Computed values

Pt2GaTe3 in P-3m1 by r²SCAN+rVV10 → volume per atom 23.9 Å3/atom